Zr₃NiIn₂ (P-3m1) by r2SCAN (remark: doubtful: the cell is unstable against strain in DFT) → elastic constant C11 123.2 GPa, elastic constant C12 116.3 GPa, elastic constant C13 89.40 GPa, elastic constant C33 156.4 GPa, elastic constant C44 1.98 GPa
Sr₂TlTaO₆ (Fm-3m) by PBEsol → elastic constant C11 256.5 GPa, elastic constant C12 94.33 GPa, elastic constant C44 11.97 GPa
PbRhCl₆ (R-3m) by SevenNet-l3i5 (machine-learned potential) (remark: doubtful: it relaxed to a cell whose proportions differ from the given one's by over 8%) → elastic constant C11 16.01 GPa, elastic constant C12 8.78 GPa, elastic constant C13 12.53 GPa, elastic constant C33 57.07 GPa, elastic constant C44 7.41 GPa
rhombohedral BaTiO3 (R3m), at 5 GPa by PBEsol → elastic constant C11 320.1 GPa, elastic constant C12 105.6 GPa, elastic constant C13 74.47 GPa, elastic constant C33 315.5 GPa, elastic constant C44 66.79 GPa